Crystal; Symmetry; Case; Method; Remark; Result
the gas-phase reaction AlMeCl2(CO) → AlMeCl2 + CO; -; -; a collision-limit estimate on r²SCAN-D4//PBE0-D3(BJ); not checked against measurements; log10 of an upper bound on the high-pressure rate constant in s⁻¹ (200 °C) 12.4
transition state of the gas-phase protolysis Rh(EtCp)(cod) + HCl → Rh(cod)Cl + EtCpH; -; "singlet path; EtCpH: 1-ethylcyclopentadiene, cod: 1,5-cyclooctadiene"; ωB97X-D3(BJ); -; "Rh-C distance (breaking bond) 2.21 Å; Rh-C Mayer bond order (breaking bond) 1.75; H-Cl distance (breaking bond) 1.85 Å; H-Cl Mayer bond order (breaking bond) 0.33; Rh-Cl distance (forming bond) 3.56 Å; Rh-Cl Mayer bond order (forming bond) 0.13"
MoP; P-6m2; manganese atom occupying a molybdenum lattice site (Mn_Mo); optB86b-vdW on r²SCAN geometries; -; magnetic moment of Mn 1.95 μB
HfO2; Pca21; Ti on Hf's site next to Zr on Hf's site, charge -2, spin 1, about C1 symmetry, nucleus: Zr with 7 O at 2.03 to 2.35 Å, part of the defect, 3.67 Å from the atom with the most spin; HSE06; "hardly checked against measurements for such a metal; the isotropic part is numerically unsure by about 3 MHz; the electron may be partly the host's own; the isotropic part lacks core polarization"; "principal ⁹¹Zr hyperfine value (smallest in size) 0.93 MHz; principal ⁹¹Zr hyperfine value (middle in size) 1.34 MHz; principal ⁹¹Zr hyperfine value (largest in size) 1.61 MHz"
amorphous In-Ga oxide (In:Ga = 1:2); -; Ga atom (bonded to 4 O at 1.79 to 1.91 Å), defect-free, quenched sample 3; LAK on r²SCAN geometries; "such values missed their lab check; a learned potential made the glass"; quadrupole coupling C_Q of ⁷¹Ga -18.4 MHz
ordered In0.25Al0.75P; P-43m; strontium atom occupying an aluminum lattice site (Sr_Al), ordered phase of the alloy; r²SCAN with HSE06 band edges; this method missed its lab check on levels; "zero phonon line (electron capture at charge 0) 1.65 eV; relaxation energy (electron capture at charge 0) 0.30 eV; mean phonon energy (electron capture at charge 0) 26 meV; classical barrier to nonradiative capture (electron capture at charge 0) 1.54 eV; emission width at 300 K (electron capture at charge 0) 0.30 eV"
aqueous cleavage of the Ge-O bond of GeH(GeH3)2-OH (a cluster model of germanium) by water; -; pure water, 3 explicit water molecules added, via the associative pathway; PBE0-D3(BJ)/SMD//B3LYP-D4; "this method missed its lab check; in ωB97M-V/SMD it lies below a neighboring minimum, so is no barrier from that side"; "Gibbs energy of the first transition state relative to the separated reactants (Ge-O forms and 2 H transfers, 25 °C) 94.4 kJ/mol; Gibbs energy of the second transition state relative to the separated reactants (Ge-O breaks and 2 H transfers, 25 °C) 93.6 kJ/mol"
InGaZnO4; P2/m; Au on Ga's site, Ga and Zn ordered in rows, charge -1, spin 1/2, about Cs symmetry, nucleus: O with 1 Au at 2.07 Å and 3 In at 2.17 to 2.21 Å, 2.07 Å from the atom with the most spin; r²SCAN on HSE06 geometries; in a test radical the isotropic part was over 25% off the all-electron value; "isotropic ¹⁷O hyperfine coupling a -39.3 MHz; axial ¹⁷O hyperfine coupling b (A∥ = a + 2b) -12.4 MHz"
a-GeS2; -; reaction Ge-S + H2S → Ge-SH + H-S of one molecule with one Ge-S bond, at one Ge–S–Ge linkage of 89°, 2.42 Å breaking bond selected for a low-energy final state, target Ge bonded to 2 S, leaving S to 2 Ge; transition-state theory on r²SCAN+rVV10; "not checked against measurements; a learned potential made the glass; may be several orders of magnitude too high; leaves out any barrier to the bond's final parting; no tunnelling or back reaction"; "log10 of the rate constant in s⁻¹ (once the molecule is beside the bond, 25 °C) 7.5; log10 of the rate per bond in s⁻¹ (in equilibrium with the gas at 1 bar, 25 °C) -9.1"
Si(100)-(2×1), with one Cl on each dimer atom; -; "etch step (*O)2(*SiCl)SiCl → the surface without it + SiCl2(g) (SiCl2 leaving, with its neighbour's Cl; O inserted in two of its back bonds), 1.18 nm² cell"; HSE06-D3(BJ)//r²SCAN+rVV10; "r2SCAN+rVV10 missed its lab check on barriers; a spin crossing wasn't calculated; for the first to leave a perfect terrace; its electronic state is in doubt; other bonds change too; the products lie above the transition state; the saddle covers only part of the step"; activation barrier 3.12 eV
ruthenium substituted for titanium at the coherent interface between C54-phase TiSi2(001) and oxygen-terminated alpha-quartz SiO2(0001); -; solute coverage of one atom per 0.59 nm², surface unit cells matched 1:1, relative rotation 0.1°, -2.9% and -3.4% strain on SiO2, a < b < c setting; r2SCAN; "not checked against measurements; an idealized interface, with no sites tried inside the SiO2"; segregation energy from a substitutional site in bulk TiSi2 (negative if bound) (most stable site) -0.43 eV
β-Si3N4(0001) with 6.0 Si-H and 6.0 NH per nm²; -; one impact of a neutral 25 eV Ar atom, incident along the normal, aimed at a point 0.1 Å from the highest Si atom, on a line that passes 0.90 Å from H 1.0 Å above the top and 0.10 Å from Si 0.1 Å below the top, slab at 0 K, depths below the host's highest atom, negative above it; r²SCAN molecular dynamics; one trajectory, not a mean; "gain in potential energy (at 1.2 fs) 0.00 eV; gain in potential energy (at 7.1 fs) 0.16 eV; gain in potential energy (at 13 fs) 1.12 eV; gain in potential energy (at 18.9 fs) 3.56 eV; gain in potential energy (at 26.3 fs) 12.78 eV; gain in potential energy (at 28.4 fs) 14.63 eV"
gallium zinc oxide (amorphous, 5 Ga per 1 Zn); -; Ga atom (bonded to 5 O at 1.88 to 1.99 Å), quenched, defect-free, sample ID 6; LAK on r²SCAN geometries; "such values missed their lab check; a learned potential made the glass"; quadrupole coupling C_Q of ⁷¹Ga 14.8 MHz
the reaction Ni(CH2CHCH2)(Cp)* → Ni(CH2CHCH)(Cp)* + H* on Ni-terminated δ-Ni2Si(100) (axes b < a < c) precovered with 3.8 Cl per nm²; -; 1.05 nm² cell; harmonic transition-state theory on RPBE//rev-vdW-DF2; "the layer rearranges into a higher form than its reference, and a lower one may exist; the barrier may be too high, as the path starts above the reactants' lowest state; may be too fast, as any rise to the separated fragments isn't counted; the reactant is unbound in this method, so this means little"; "log10 of the forward rate constant in s⁻¹ (200 °C) 12.8; log10 of the forward rate constant in s⁻¹ (300 °C) 13.0; log10 of the forward rate constant in s⁻¹ (400 °C) 13.1"
the gas-phase protolysis MoCl4 + CH3CH2OH → Mo(CH3CH2O)Cl3 + HCl; -; -; PW6B95-D3(BJ)//ωB97X-D3(BJ); the same calculation in ωB97M-V missed its lab check on transition metals' reaction enthalpies; reaction enthalpy at 298 K 10.5 kJ/mol
surface reaction HCOOH(ads) → HCOO(ads) + H(ads) on Mo(110) precovered with 2.3 ethylcyclopentadienyl groups per nm²; -; in-plane cell area 1.75 nm²; RPBE//rev-vdW-DF2; any barrier to entering the layer is left out; energy of the transition state relative to the gas-phase reactant 0.01 eV
amorphous Ga2O3; -; "O atom (bonded to 3 Ga; 2.70 Å from the defect) at interstitial H (charge -1; as H on metal; nearest metals Ga at 1.5 Å, Ga at 2.6 Å, Ga at 2.6 Å, Ga at 2.7 Å and Ga at 3.4 Å)"; r2SCAN; "such values missed their lab check; a learned potential made the glass; usually not the lowest form at this charge"; "quadrupole coupling C_Q of ¹⁷O 4.01 MHz; field-gradient asymmetry η 0.59"
one Re atom on free-standing monolayer 1T-TiS2 with two S vacancies, one in each face and as close as they can be; -; at the transition state for passing through; r²SCAN+rVV10; -; "distance from the sheet's mid-plane 1.53 Å; Bader charge of Re -0.04 e; Hirshfeld moment of Re 0.02 μB; net spin moment 1 μB; shortest Re-Ti distance 2.29 Å; shortest Re-S distance 2.33 Å"
clean (100) surface of MgO; -; recoil ejection of O from the surface, kick 50° from the outward normal at a random open azimuth to the outermost O, which has 5 O-Mg bonds to the surface, 1.41 nm² cell at 0 K; r²SCAN molecular dynamics; "not checked against measurements; it probably has to squeeze past another atom"; "threshold recoil energy 13.2 eV; ratio of the threshold recoil energy to the frozen-atom removal energy 1.39"
AlN; -; hafnium–silicon complex (Hf_Al–Si_Al), charge +1, spin 1/2, about C1 symmetry, nucleus: Si with 4 N at 1.73 to 1.78 Å, part of the defect, 3.25 Å from the atom with the most spin; DD-PBE0 on HSE06 geometries; "sensitive to the k-mesh; the isotropic part lacks core polarization"; "isotropic ²⁹Si hyperfine coupling a -76.5 MHz; axial ²⁹Si hyperfine coupling b (A∥ = a + 2b) -2.92 MHz"
H3PO4-assisted hydrolysis of the Si–Ge bond in the SiGe cluster model SiH2(OH)-GeH3 in aqueous solution; -; direct mechanism with no adduct intermediate, 3 additional explicit waters, etchant concentration 1 mol/L; B3LYP-D4/C-PCM; "this method missed its lab check; ωB97M-V's barriers for Ge and SiGe are far above those from measured etch rates"; Gibbs energy rise at 25 °C (between the two points that set ωB97M-V's barrier) 101.3 kJ/mol
clean AlN(11-20); -; neutral Mg atom on Al's site, 1.07 nm² cell; r²SCAN+rVV10; a state is metallic, and so sensitive to the k-mesh; change in the cell's outward dipole (with Mg in the third atomic layer, from the slab with Mg in the fifth atomic layer) 0.10 e Å
bare (100) surface of TiN; -; ordered monolayer of the phosphonic acid C7H9O3P (R-PO(OH)2 → RPO3H* + ½ H2, R = benzyl), 2-molecule cell, 4.48 molecules/nm²; rev-vdW-DF2; -; "mean number of bonds to the surface 2 per molecule; mean bond length from the molecule's O to the surface's Ti 2.07 Å"
(Zn, Ge) co-doped layered hexagonal GaN with 12.5% Zn and 12.5% Ge on the cation sites, layers held flat; -; zero pressure, one Ga36Zn6Ge6N48 SQS; HSE06 on r²SCAN+rVV10 geometries; this method missed its lab check; computed band gap (counting any defect levels) 2.05 eV
ordered Hf0.5Zr0.5O2; Pc; interstitial nitrogen atom (N_i), net magnetization 1 μB (q = -2), 0 μB (q = -3); HISS + one-dimensional multiphonon theory with HSE06 coupling; "one charge is never the lowest (negative U); the same atoms are lower as another defect; the host also self-traps holes; from an extrapolated curve; other routes probably dominate; such values missed their lab check badly, and real capture can be far faster"; direct multiphonon capture cross-section at 300 K (hole capture at charge -3) 1.4e-22 cm²
hexagonal wurtzite Zn0.67Mg0.33O(0001) slab between the Al-terminated (001) surfaces of two RuAl electrodes shorted together; -; RuAl of CsCl structure type constrained to the film's in-plane cell, ordered alloy 8 cationic layers thick with minority cations along zigzag chains, one domain, sharp interfaces; RPBE on r²SCAN+rVV10 geometries; "the same calculation in HSE06 missed its lab check; the electrode is strained by up to 5.9%; sensitive to the k-mesh; carriers spilled into the film in r2SCAN+rVV10, so barriers and fields reflect a pinned band edge, not the interface"; "electron barrier (interface that the polarization points away from) -0.32 eV; electron barrier (interface that the polarization points toward) -0.65 eV; hole barrier (interface that the polarization points away from) 2.16 eV; hole barrier (interface that the polarization points toward) 2.49 eV"
amorphous phase of In-Ga-Zn-O with 3:1:1 cation stoichiometry; -; "Zn atom (bonded to 3 O; to 4 O without the defect; 1.99 Å from the defect) at an O vacancy with one H 3.9 Å away (charge -1; as H on metal; the missing O was bonded to 2 In and 1 Zn; the metals nearest to the vacant site are Ga at 1.1 Å, Zn at 1.8 Å, Zn at 2.0 Å, In at 3.3 Å and Zn at 3.4 Å)"; LAK on r²SCAN geometries; "such values missed their lab check; a learned potential made the glass; it may ionize in a larger cell; metals trap two of the electrons, and in HSE06 such forms are almost never as stable as charge +1"; quadrupole coupling C_Q of ⁶⁷Zn 36.7 MHz
a regular Si-Si bond with added 2 H near the interface of SiO2 on relaxed Si0.5Ge0.5(001); -; 0.7 Å into the Si0.5Ge0.5 from interface 2; HSE06; "one site in one model; not checked against measurements"; passivation reaction energy (negative if exothermic) exchanging atoms with H2 molecules (Fermi level at mid-gap of Si0.5Ge0.5) -0.01 eV
fluorinated α-Al2O3 (0001) surface with an F coverage of 10.2 nm⁻²; -; "ligand transfer F* + SiCl4 → Cl* + SiFCl3, which hands Cl to a top Al atom (originally bonded to 2 O and 2 F; already with 1 Cl in place of as many F), surface area of 1.37 nm² per cell"; RPBE//r²SCAN+rVV10; "r2SCAN+rVV10 missed its lab check on barriers; a lower path may exist; the starting surface has a lower form"; "activation barrier (from the adsorbed state) 2.10 eV; transition-state energy (relative to the separated reactants) 2.53 eV; reverse barrier (from the adsorbed products) 1.04 eV"
dissociation of adsorbed CH2CHCH(CH2)O into adsorbed CH2CCH(CH2)O and H on Rh(100); -; -; RPBE//rev-vdW-DF2; -; activation barrier from the adsorbed reactant 0.93 eV
gallium zinc oxide (amorphous, 1 Ga per 5 Zn); -; "Zn atom (bonded to 4 O; 3.36 Å from the defect) at an O vacancy (charge 0; the missing O was bonded to 4 Zn; nearest metals Zn at 1.5 Å, Zn at 1.5 Å, Zn at 1.9 Å, Zn at 2.4 Å and Zn at 3.4 Å)"; r2SCAN; "such values missed their lab check; a learned potential made the glass"; "quadrupole coupling C_Q of ⁶⁷Zn -15.8 MHz; field-gradient asymmetry η 0.73"
GaN; -; aluminum–manganese complex (Al_Ga–Mn_Ga), charge +1, spin 3/2, about C1 symmetry, nucleus: Al with 4 N at 1.88 to 1.90 Å, part of the defect, 3.21 Å from the atom with the most spin; PBEsol on HSE06 geometries; -; net spin on the atom (in its Voronoi cell) 0.017 electrons